compound  symmetry  system  method  theoretical gap between filled and empty levels [eV]
BiSbTe2  P3m1  -  PBE+D3(BJ)  0.072
magnesium cadmium mercury selenide MgCdHg2Se4  Pmm2  As incorporated on the Se sublattice (next to 2 Cd and 2 Hg), 1 out of 16  GGA-PBE  0.000
stannite-type Cu2CdSnS4  -  neutral interstitial H atom, calculated in a cell of 32 atoms  PBE+D3  0.000
AgCd2CCl  Pm  neutral Cd vacancy, calculated in a cell of 30 atoms  HSE06@PBE  0.873